Co$_{4}$Ni$_{4}$Ir (C2/m, monoclinic) / r2SCAN meta-GGA / shortest Co–Co bond length 2.44 Å / d$_{NN}$(Co–Ni) 2.44 Å / shortest Ni–Ni bond length 2.44 Å / d$_{NN}$(Ni–Ir) 2.51 Å
LiPaVS$_{4}$ (Imma, orthorhombic) / HSE06 hybrid DFT / calculated minimum vertical gap between the valence and conduction bands 1.89 eV / calculated band gap in the presence of spin-orbit coupling 1.67 eV
La5In2Bi2 (Cmce) / r²SCAN+rVV10 / maximum ρλ over the transport axes 78.0 ×10⁻¹⁶ Ω m² / charge-current spin polarization P$_{j}$ 84 %
La$_{2}$RuCuZn (P2$_{1}$/m, monoclinic) / r2SCAN meta-GGA / spectral extent of optical hyperbolicity 0.00 eV / interband ε$_{2}$ averaged over 800–2500 nm 44
KCuGa$_{2}$Cl$_{8}$ (P-3, trigonal) / r²SCAN+rVV10 / Cu NQCC (absolute value) 3.50 MHz / highest zero-field quadrupole resonance frequency of the Cu nuclei 1.75 MHz / EFG V$_{zz}$ (Ga) -0.098 ×10²¹ V/m² / quadrupole asymmetry parameter for gallium 0.00 / Ga NQCC (absolute value) 0.403 MHz / highest zero-field quadrupole resonance frequency of the Ga nuclei 0.202 MHz
Li$_{2}$SeI$_{6}$ (R-3, rhombohedral) / r²SCAN+rVV10 shifted to the HSE06 gap / n(E ⊥ c) at 589 nm 3.71 / refractive index along the c axis at 589 nm 3.62
LaInS$_{3}$ (P2$_{1}$/m, monoclinic) / r2SCAN meta-GGA / shear modulus 30.5 GPa / Young modulus 79.9 GPa / Poisson ratio 0.31 / density 4.85 g cm⁻³ / B 67.2 GPa / universal anisotropy factor A$_{U}$ 0.42 [lab value: LaInS3 (orthorhombic, Pbam): density 4.65 g/cm³ (directly measured density)]
Ba$_{4}$Co$_{2}$S$_{4}$I$_{5}$ (I4/m, tetragonal) / r²SCAN+rVV10 / valence band effective density of states N$_{v}$ at 300 K 2.2e+20 cm⁻³ / energy separation to the next valence band of the same spin 0.29 eV / energy separation between the spin-up and spin-down valence-band maxima 0.11 eV
Hf$_{2}$Ni$_{2}$Ir (P4/mbm, tetragonal) / r2SCAN meta-GGA / Drude plasma energy ħΩ_p 3.75 eV / Fermi-surface rms average of v$_{F}$ 3.10 ×10⁵ m/s / figure of merit ρ$_{0λ}$ 11.8 ×10⁻¹⁶ Ω m² / plasma frequency along the direction where it is lowest 3.52 eV / highest plasma frequency ω$_{p}$ in any direction 4.18 eV / ρλ product along the best axis 10.9 ×10⁻¹⁶ Ω m²
Sn$_{2}$Se$_{2}$S (Immm, orthorhombic) / HSE06 hybrid DFT / calculated electronic band gap 0.00 eV
SrAt$_{2}$·2H$_{2}$O (C2/c, monoclinic) / r2SCAN meta-GGA / average Bader volume per Sr atom 20.0 Å³ / average Bader volume per O atom 16.9 Å³ / average Bader volume per H atom 2.5 Å³ / average Bader volume per At atom 51.2 Å³
HfCuGe$_{2}$ (P4/nmm, tetragonal) / r2SCAN meta-GGA / imaginary part of the interband dielectric function at 3 eV 15 / imaginary part of the interband dielectric function at 5 eV 12